Computed values

r2SCAN with semicore states predicts that the 24 Ga atoms in amorphous InGaZnO4 of low density (5.53 g/cm³) (defect-free, quenched sample 7) (remark: such values missed their lab check; a learned potential made the glass) has an average magnitude of the ⁷¹Ga quadrupole coupling constant C_Q over all Ga atoms of 19.1 MHz, an average absolute ⁷¹Ga NQCC (C_Q) across the 18 sites bonded to 4 O atoms of 19.4 MHz and an average absolute ⁷¹Ga NQCC (C_Q) across the 5 sites bonded to 5 O atoms of 15.2 MHz.